DFT results

phonons alone in r²SCAN, at 300 K predicts that HfRh$_2$ (Cmmm, no. 65) has a r2SCAN electron mean free path at room temperature of 8.6 nm.
AMSET without the carriers' screening of phonons (r²SCAN's bands fitted to HSE06's, with spin-orbit coupling) gives HfH$_2$S (R3m, no. 160) a μ$_e$ (AMSET, 600 K) of 65 cm²/(V s), a maximum n-type power factor at 600 K (AMSET) of 40.5 μW/(cm K²), an AMSET thermopower at n = 10¹⁹ cm⁻³ and T = 600 K of -413 μV/K, a zT_max (n-type, 600 K, assumed κ$_{lat}$) of 1.29, an electron mobility μ$_e$ at 600 K along the second-highest-mobility axis (AMSET) of 89 cm²/(V s) and an electron POP scattering rate at 600 K (undoped crystal) of 40.5 per ps.